Si₀.₅Ge₀.₅(100) with Si–Ge dimers each carrying OH on the Si and H on the Ge, the OH alternating sides along the row, reaction O-[C3H9Si]* + Hf(NMe2)4 → O-Hf(NMe2)3* + [C3H9Si]NMe2 (Hf(NMe2)4 = tetrakis(dimethylamido)hafnium) at a full inhibitor layer of (dimethylamino)trimethylsilane (bound by SiMe3(NMe2) + H* → SiC3H9* + C2H7N; 3.3 per nm²), less one molecule per cell,, 1.22 nm² cell
functional: r²SCAN+rVV10
remark: not checked against measurements; one random arrangement of the alloy
reaction energy (from the separated reactants to the adsorbed products): 0.40 eV
reaction energy (from the separated reactants to the separated products): -0.28 eV

clean (110) facet of Ta, reaction SiMe3(NMe2) → SiMe3* + NMe2* (SiMe3(NMe2) = (dimethylamino)trimethylsilane), 1.23 nm² cell
functional: r²SCAN+rVV10
remark: not checked against measurements
reaction energy (from the separated reactants to the adsorbed products): -2.40 eV

bare TiN(100), reaction [C6H5N]H* + Mn(iPr-amd)2 → [C6H5N]Mn(iPr-amd)* + HiPr-amd (Mn(iPr-amd)2 = bis(N,N'-diisopropylacetamidinato)manganese) at a full inhibitor layer of aniline (bound by aniline → C6H6N* + ½ H2; 4.5 per nm²), less one molecule per cell,, 1.78 nm² cell
functional: optB88-vdW//r²SCAN+rVV10
remark: not checked against measurements; the separated products may be too high
reaction energy (from the separated reactants to the separated products): 0.91 eV

clean (0001) facet of Ru, reaction HfCl4 → HfCl3* + Cl* at a full inhibitor layer of 1-hexene (bound by BuCHCH2 → C6H11* + ½ H2; 4.4 per nm²), 1.57 nm² cell
functional: optB88-vdW//r²SCAN+rVV10
remark: not checked against measurements; the inhibitors move aside, over an unknown barrier
reaction energy (from the separated reactants to the adsorbed products): -0.28 eV

amorphous MoO3 with 4.1 OH per nm² (a model of molybdenum's native oxide), reaction [C4H9O3P]H* + Hf(NMe2)4 → [C4H9O3P]Hf(NMe2)3* + HNMe2 (Hf(NMe2)4 = tetrakis(dimethylamido)hafnium) at a full inhibitor layer of butylphosphonic acid (bound by BuPO3H2 + OH* → PC4H10O3* + H2O; 3.4 per nm²), 1.46 nm² cell
functional: rev-vdW-DF2//r²SCAN+rVV10
remark: not checked against measurements; a chelated product may be lower; its electronic state is in doubt; may be too low, as electrons probably enter the slab's coarsely sampled conduction band; one patch of a glass that a learned potential made
reaction energy (from the separated reactants to the separated products): -1.79 eV

model native oxide of W: a-WO₃, 4.1 OH nm⁻², reaction O-H* + Mo(cht)(CO)3 → O-Mo(CO)3(cht·H)* (Mo(cht)(CO)3 = tricarbonyl(cycloheptatriene)molybdenum), 1.46 nm² cell
functional: HSE06-D3(BJ)//r²SCAN+rVV10
remark: not checked against measurements; one patch of a glass that a learned potential made
reaction energy (from the separated reactants to the adsorbed products, with the surface annealed): -1.36 eV

w-CoO(0001) with a bridging OH density of 5.7 × 10¹⁴ cm⁻² (Co native oxide model), reaction C2H5O* → C2H4O + H* at a full inhibitor layer of ethanol (bound by EtOH + OH* → C2H5O* + H2O; 5.7 per nm²), 1.40 nm² cell
functional: rev-vdW-DF2//r²SCAN+rVV10
remark: r2SCAN+rVV10 missed its lab check on layers' densities and losses; this method nearly closes the oxide's gap
reaction energy (to the adsorbed products): 1.01 eV
reaction energy (to the separated products): 1.66 eV
desorption energy of the gaseous product: 0.65 eV

amorphous HfO₂ with 6.7 OH/nm², reaction [C4H9S]* + ZnEt2 → Et* + [C4H9S]ZnEt (ZnEt2 = diethylzinc) at a full inhibitor layer of butanethiol (bound by BuSH + OH* → C4H9S* + H2O; 3.3 per nm²), 1.19 nm² cell
functional: HSE06-D3(BJ)//r²SCAN+rVV10
remark: not checked against measurements; in the adsorbed product the ligand only bridges to the surface; one patch of a glass that a learned potential made
reaction energy (from the separated reactants to the adsorbed products): -0.20 eV

clean (110) facet of Mo, reaction AlCl3 → AlCl2* + Cl* at a full inhibitor layer of butanethiol (bound by BuSH → C4H9S* + ½ H2; 5.9 per nm²), less one molecule per cell,, 1.54 nm² cell
functional: r²SCAN+rVV10
remark: not checked against measurements
reaction energy (from the separated reactants to the adsorbed products): -1.96 eV

hydroxyl-covered wurtzite ZnO(0001) (bridging OH coverage 5.6 nm⁻²), reaction O-[C3H9Si]* + MoO2Cl2 → O-MoOCl2(O[C3H9Si])* at a full inhibitor layer of (dimethylamino)trimethylsilane (bound by SiMe3(NMe2) + H* → SiC3H9* + C2H7N; 2.8 per nm²), 1.44 nm² cell
functional: optB88-vdW//r²SCAN+rVV10
remark: not checked against measurements; other bonds change too; the polar slab has an unscreened field
reaction energy (from the separated reactants to the adsorbed products): -1.26 eV

4H-SiC(0001), with one OH on each top Si atom, reaction O-H* + Ru(PhEt)(Et-chd) → O-Ru(PhEt)(Et-chd·H)* (Ru(PhEt)(Et-chd) = (1-ethyl-1,4-cyclohexadiene)(ethylbenzene)ruthenium), 0.98 nm² cell
functional: HSE06-D3(BJ)//r²SCAN+rVV10
remark: not checked against measurements; on the hexagonally stacked one of this polytype's two terraces
reaction energy (from the separated reactants to the adsorbed products): 0.50 eV

Si(100)-(2×1), with one OH and one H on each dimer, and every OH on the same side of the row, reaction Si-H* + Hf(NEtMe)4 → Si-Hf(NEtMe)3* + HNEtMe (Hf(NEtMe)4 = tetrakis(ethylmethylamido)hafnium), 1.18 nm² cell
functional: rev-vdW-DF2//r²SCAN+rVV10
remark: not checked against measurements
reaction energy (from the separated reactants to the adsorbed products): -0.46 eV
reaction energy (from the separated reactants to the separated products): -0.19 eV
desorption energy of the gaseous product: 0.27 eV